Computed values

compound & system & method & remark & result \\
\hline
BaTiO₃/PbSn₀.₂₅Ti₀.₇₅O₃ heterojunction on PbSn₀.₂₅Ti₀.₇₅O₃(001) & - & a dielectric-dependent hybrid + SOC & - & valence band step from the second layer to the first layer -0.616 eV; theoretical band gap of the first layer 3.199 eV; theoretical band gap of the second layer 2.601 eV \\
film of Na on ZnSe (110) & - & r²SCAN & - & specific interface energy γi -2.41 J/m^2 \\
cubic CdS (110) deposited on ScAlO₃ (100) & - & r2SCAN+rVV10 with HSE06 band edges & - & valence band step from the substrate to the film 2.00 eV; conduction band step from the substrate to the film -2.43 eV \\
film of Sc₅Sn₃ on 4H-SiC (0001) & - & r2SCAN with HSE06 band edges & this method failed its lab check & n-type Schottky barrier height 1.20 eV; p-type Schottky barrier height 1.93 eV \\
film of Au on H-terminated diamond (001) & - & r2SCAN with HSE06 band edges & this method failed its lab check & n-type Schottky barrier height 4.96 eV; p-type Schottky barrier height 0.33 eV \\
Cd₃Si gate electrode on a-ZrO₂ & - & r²SCAN & a learned potential made the glass & vacuum work function of the electrode cleaved from the insulator 4.105 eV; unrelaxed W_sep 0.904 J/m^2 \\
film of SnP₃ on SiGe (001) & - & r²SCAN & - & specific interface energy γi 0.45 J/m^2 \\
tetragonal MoO₂ (100) deposited on Cr₂O₃ (011̄2) & - & r2SCAN+rVV10 & this method failed a lab check: work of separation & ideal work of separation 2.43 J/m^2 \\
substitutional P on the Si site at the Ti₃SiC₂(0001)/4H-SiC(0001) interface & 3.05 x 10^14 cm^-2 & r²SCAN & the reference site may not be converged; an idealized interface; this method failed its lab check on Si and Ge & dopant segregation energy, 4H-SiC bulk to interface -1.53 eV; segregation energy from bulk Ti₃SiC₂ 1.23 eV; partition energy, bulk Ti₃SiC₂ minus bulk 4H-SiC -2.76 eV \\
ferroelectric orthorhombic ZrO₂ (100) deposited on BaNiF₆ (101̄0) & - & r2SCAN+rVV10 with HSE06 band edges & - & valence band step from the substrate to the film 2.54 eV; conduction band step from the substrate to the film 4.06 eV \\
KNiF₃ (100) deposited on BaSrTi₂O₆ (110) [perovskite (100)] & - & r2SCAN+rVV10 with HSE06 band edges & - & valence band step from the substrate to the film -1.94 eV; conduction band step from the substrate to the film 1.00 eV \\
Ge/In0.1875Al0.8125As0.75P0.25 on Ge(110) & - & HSE06 + SOC & - & valence band step from the second layer to the first layer 1.160 eV; theoretical band gap of the first layer 0.716 eV; theoretical band gap of the second layer 1.923 eV \\
film of Mo₃Si on Si (110), with Se segregated at the interface & - & r²SCAN & - & specific interface energy γi 1.25 J/m^2 \\
crystalline TaZrN₂ gate electrode on a-ZrO₂, with 2 interfacial O atoms per nm² & - & r2SCAN with HSE06 band edges & a learned potential made the glass; doubtful & p-type Schottky barrier height 4.083 eV \\
HoAuSn (110) deposited on Ba₃V₂O₈ (011̄2) & - & r2SCAN+rVV10 & - & ideal work of separation 1.05 J/m^2; shortest interatomic distance across the interface 2.20 Å; interfacial dipole 1.66 eV \\
AgInS₂ (110) deposited on InGaP₂ (112) [zincblende (110)], lattice match 2 & - & r2SCAN+rVV10 with dielectric-dependent hybrid r2SCAN band edges & not checked against measurements & valence band step from the substrate to the film -0.60 eV; conduction band step from the substrate to the film -0.74 eV \\